DFT results

| crystal | case | functional | remark | result |
|---|---|---|---|---|
| isolated system of two neutral osmium atoms | ΔE = E_pair − ΣE_atom, lowest electronic state identified | scalar-relativistic CCSD(T) | not checked against measurements; lacks spin-orbit coupling, which matters here | two-body interaction energy at 1.8 Å separation -0.306 eV; two-body interaction energy at 2 Å separation -2.708 eV |
| reaction Co(acac)3* → Co(acac)2* + acac* on Co/Si-terminated CoSi(100) | acac: acetylacetonate | harmonic transition-state theory on r2SCAN+rVV10//rev-vdW-DF2 | the same calculation in rev-vdW-DF2 missed its lab check on barriers; the energy of spin polarization is rev-vdW-DF2's; may be too high, as its change with spin is borrowed; no saddle, and the path may rise further; the slab's lower magnetic state isn't used | 200 °C forward rate constant, log10(k/s⁻¹) 1.0; 300 °C forward rate constant, log10(k/s⁻¹) 3.2; 400 °C forward rate constant, log10(k/s⁻¹) 4.8; log₁₀(k_−1/s⁻¹), reverse step, per site with θ = 1 for each reacting adsorbate, T = 300 °C -10.6; log10 of the reactive sticking coefficient at 300 °C 0.0 |
| amorphous-phase InGaZnO₄ | O atom (bonded to 2 Ga and 1 Zn; 3.50 Å from the defect) at interstitial H (charge -1; as a hydroxyl; nearest metals Zn at 2.3 Å, Ga at 2.4 Å, Zn at 2.6 Å, Ga at 2.7 Å and Zn at 2.7 Å) | r²SCAN | not checked against measurements; a learned potential made the glass; the structure isn't a minimum in HSE06; it may ionize in a larger cell; metals trap two of the electrons, and in HSE06 such forms are almost never as stable as charge +1; includes a lasting rearrangement of the glass; without the cell's charged background, about 0.2 eV higher per unit of positive charge; with the core hole its sign may differ | initial-state ΔBE(O 1s) vs. the O mean in the defect-free film 0.15 eV; initial-state ΔBE(O 1s) vs. the same atom without the defect 0.04 eV |
| gas-phase reaction Zr(NiPr2)(OMe)3 → ZrH(OMe)3 + iPrN=CMe2 | - | ωB97M-V//PBE0-D3(BJ) | not checked against measurements | enthalpy of reaction at 298 K 163.2 kJ mol⁻¹; Gibbs free energy of reaction at 298 K and 1 bar 110 kJ mol⁻¹; Gibbs free energy of reaction at 500 K and 1 bar 71 kJ mol⁻¹; Gibbs free energy of reaction at 700 K and 1 bar 31 kJ mol⁻¹ |